Task: estimate the B2GP-PLYP-D3(BJ)//ωB97X-D3(BJ) result for the gas-phase dissociative ionization e⁻ + HfCpMe2 → HfMe2 + Cp⁺ + 2 e⁻ (remark: not checked against measurements; the spin-orbit correction may lower a closed shell slightly too much).
Answer: minimum energy thermochemically required for the reaction at 0 K 12.76 eV